monoclinic Fe1 Li2 O8 P2 V1 (space group P21/m)
functional: r2SCAN+U
total magnetic moment per atom: 0.00 μB/atom

Ba4RhSb (space group C2/c)
functional: r2SCAN
total magnetic moment per atom: 0.06 μB/atom

tetragonal Ba2 Fe2 O6 Sr1 (space group I4/mmm)
functional: r2SCAN+U
total magnetic moment per atom: 0.00 μB/atom

cubic O6 Pu1 Ra2 Sc1 (space group Fm-3m)
functional: r2SCAN+U
total magnetic moment per atom: 0.00 μB/atom

rhombohedral Cl6 Na3 Yb1 (space group R3)
functional: r2SCAN+rVV10
total magnetic moment per atom: 0.00 μB/atom

tetragonal Ba5 Bi1 Ga2 (space group I4/mcm)
functional: r2SCAN
total magnetic moment per atom: 0.28 μB/atom

tetragonal Fr1 Li1 Mn1 Se2 (space group I-4m2)
functional: r2SCAN+rVV10
total magnetic moment per atom: 0.00 μB/atom

hexagonal Bi2 Mn1 Ti6 (space group P-62m)
functional: r2SCAN
total magnetic moment per atom: 0.00 μB/atom